According to DFT-r2SCAN, SrRh2O4 (#141) (non-spin-polarized) has a ΔEf of -1.53 eV/atom.